With DFT (r2SCAN), we obtain for tetragonal Ag2AlGaO4 (space group I-4) a ΔEf of -1.71 eV per atom.